When the (10-10) surface of InAl2P2As (space group P63mc) (10.4 Å film) is calculated with HISS, the calculated energy gap is 1.8 eV.
When Hg_Al (4-fold site) in ScNiAl4 (space group P21/m, No. 11) (sublattice concentration 1/16) is calculated with LDA, the density of states within about 0.4 eV of the Fermi energy is 0.351 states/eV per atom.
We ran HSE06 on the (101) ordered Li2S0.5Se0.5 surface (space group P4/mmm, No. 123) (slab thickness = 6.7 Å) and found that its calculated energy gap is 4.1 eV.
We ran r²SCAN on neutral V_Pt (site 3 of 3) in HfPt3Se6Te2 (space group P3m1, No. 156) (calculated in a cell of 36 atoms) and found that its density of states within about 0.4 eV of the Fermi energy is 0.334 states/eV per atom.
When Ti_Ge in hexagonal GST-147 (space group P-3m1, No. 164) (sublattice concentration 1/4) is calculated with r2SCAN+rVV10 (remark: doubtful), the substitution energy is -1.0 eV.
We ran r²SCAN on the (100) surface of RhPt3 (space group I4/mmm) (5.8 Å film) and found that its vacuum work function is 5.6 eV.
When the (110) Ir8Cu surface (space group I4/mmm, No. 139) (slab thickness = 5.7 Å) is calculated with r²SCAN, the calculated energy gap is 0.0 eV.
When Ba substituting for Na in Rb2Na2ThO4 (space group C2/m) (1 in 6) is calculated with r²SCAN, the substitution energy is -0.3 eV.
We ran SOGGA11 on neutral Y_i in Y3Sc3In2N8 (space group Pm, No. 6) (32-atom cell, μi = μi(pure element)) (remark: doubtful: it includes the strain energy of another functional's geometry) and found that its formation enthalpy is 8.4 eV.
We ran r²SCAN on Nb_Zr in Zr2V3W (space group R-3m, No. 166) (12.5% Nb-doped) and found that its cell length a is 5.297 Å, its c-axis length is 12.44 Å, its doped-site bond distance d_avg, averaged over the 16 nearest neighbours is 3.070 Å and its relative change in volume per atom is -1.033 %.
We ran HSE06 on Sb_Se in ordered Cd0.5Zn0.5Se (space group I-42d, No. 122) (sublattice concentration 1/16) and found that its calculated highest occupied to lowest unoccupied eigenvalue gap is 0.000 eV and its maximum spin magnetic moment on a single atom is 0.280 μB.
When In_Si in LaCu2GeSi (space group I4mm, No. 107) (sublattice concentration 1/5) is calculated with HSE06, the substitution energy is 0.8 eV.
When the (100) surface of CaCoSi (space group P4/nmm) (9.7 Å film) is calculated with LDA, the vacuum work function is 3.5 eV.
When the (100) Pt3In surface (space group I4/mmm, No. 139) (slab thickness = 6.1 Å) is calculated with r²SCAN, the density of states within about 0.2 eV of the Fermi energy is 0.820 states/eV per atom.
We ran PBEsol on Si_As (site 1 of 4) in Ga2AlAs2Sb (space group P3m1, No. 156) (sublattice concentration 1/12) and found that its substitution energy is 1.1 eV.
We ran PBEsol on neutral In_Au (4-fold site) in Ca2Au3InAl4 (space group P-4m2, No. 115) (calculated in a cell of 30 atoms) and found that its density of states within about 0.4 eV of the Fermi energy is 0.406 states/eV per atom.